- Al4SiC4 (P63mc), +1% uniaxial strain along [1-100]: HSE06 mean transverse strain ε$_{trans}$ -0.199 %
- InGaK$_{2}$O$_{4}$ (P2/m, no. 10): PBEsol m$_{e}$* 0.31 m_e